First-principles data

At the r²SCAN hyperfine tensors level, NV⁻ in 3C-SiC with side Ge at (−2, −2, 0)% strain, 2.4% ¹³C and 2% ²⁹Si shows a nuclear-spin quantum memories per color center of 0.555.
At the PBE (216 sites) and PyCCE level, NV (charge state −1) in diamond with a C-13 isotope fraction of 1.1% under an applied strain of (+2, +2, +2)% shows a nuclear-spin quantum memories per color center of 0.397 and a T_2,Ramsey of 1.64 µs.